DFT results

Ti3Cu4Si2 [P-62m]; vdW-DF3-opt2 (remark: doubtful: it includes the strain energy of another functional's geometry); formation energy -0.43 eV per atom
GaAl3BaO7 [P63, #173]; DFT-HSE06; formation energy -2.90 eV per atom
ThCr2Si2-type SrCo2Si2 [I4/mmm]; DFT-HSE06 (remark: doubtful: it includes the strain energy of another functional's geometry); formation energy -0.32 eV per atom
ZnCr4C2P [P-6m2, #187]; MACE-MPA-0 (machine-learned potential); formation energy -0.14 eV per atom
In2Se [Cmcm]; DFT (LDA) (remark: doubtful: it includes the strain energy of another functional's geometry); formation energy -0.28 eV per atom
Sc2GeN [P63/mmc, #194]; DFT-r2SCAN; formation energy -1.46 eV per atom
1T-CrTe2 [P-3m1], sheet, 1 layer; r2SCAN+rVV10 (remark: doubtful: it includes the strain energy of another functional's geometry); formation energy -0.24 eV per atom
HfScP2 [I41/amd, #141]; DFT (LDA) (remark: doubtful: it includes the strain energy of another functional's geometry); formation energy -1.52 eV per atom
NiPt2TiZr2Ge3 [Imm2, #44]; TM (remark: doubtful: it includes the strain energy of another functional's geometry); formation energy -0.85 eV per atom
PdAu2Sn3 [R-3c]; SevenNet-l3i5 (machine-learned potential); formation energy -0.30 eV per atom
AuGa3Y4 [Cm, #8]; DFT-r2SCAN; formation energy -0.79 eV per atom
Zn3S2Te [Imm2, #44]; DFT-PBEsol; formation energy -0.65 eV per atom
SnCdSb2 [I-42d, #122]; DFT-r2SCAN; formation energy -0.09 eV per atom
Sb2AsTeS [C2/m, #12]; DFT (LDA) (remark: doubtful: it includes the strain energy of another functional's geometry); formation energy -0.12 eV per atom
MoWSSe3 [Pm, #6]; r2SCAN+D3(BJ); formation energy -0.77 eV per atom
double perovskite MoNiBa2O6 [Fm-3m, #225]; DFT-PBEsol; formation energy -2.33 eV per atom
Cu2Pd5Sb [I4/mmm, #139]; r2SCAN+SOC (remark: doubtful: it includes the strain energy of another functional's geometry); formation energy -0.27 eV per atom
NbCa2N3 [C2/c, #15]; vdW-DF3-opt2 (remark: doubtful: it includes the strain energy of another functional's geometry); formation energy -1.40 eV per atom
ε-SnCu3 [Pmmn, #59]; DFT-r2SCAN; formation energy 0.03 eV per atom [lab value: formation enthalpy = -32.8 kJ/mol, or -0.085 eV/atom (orthorhombic Cu3Ti type)]
HfZr2Tl6Ga3 [Fmmm]; DFT-HSE06; formation energy -0.04 eV per atom
Sn2Sc6N [Fm-3m, #225]; vdW-DF3-opt2 (remark: doubtful: it includes the strain energy of another functional's geometry); formation energy -0.91 eV per atom
SnMoS4 [Pmmn, #59]; PET-OMAD-S (machine-learned potential) (remark: doubtful: it includes the strain energy of another functional's geometry); formation energy -0.38 eV per atom
FePtCu [Imm2]; DFT-r2SCAN; formation energy -0.21 eV per atom
TaLi3O4 [Pmn21, #31]; DFT (LDA) (remark: doubtful: it includes the strain energy of another functional's geometry); formation energy -2.71 eV per atom
Ag2SiS3 [P21/c, #14]; r2SCAN+D3(BJ) (remark: doubtful: it includes the strain energy of another functional's geometry); formation energy -0.51 eV per atom
SrHfO3 [P4/mbm]; BLYP; formation energy -3.63 eV per atom [lab value: SrHfO3 (monoclinic): formation enthalpy = -1783.6 kJ/mol (298 K)]
AgPd6Fe2 [C2/m, #12]; DFT-PBEsol; formation energy -0.05 eV per atom
Ga12NiFe3 [Amm2, #38]; DFT-r2SCAN (remark: doubtful: it includes the strain energy of another functional's geometry); formation energy -0.13 eV per atom
TiSb4 [Cmmm, #65]; DFT-PBEsol; formation energy -0.11 eV per atom
CeNaSe2 [R-3m, #166]; DFT-PBEsol; formation energy -1.56 eV per atom
Sn6CuCo3 [P3m1, #156]; MACE-MPA-0 (machine-learned potential); formation energy -0.03 eV per atom
VTaNb2Ge4Sb4 [I4mm, #107]; PET-OMat-S (machine-learned potential); formation energy -0.25 eV per atom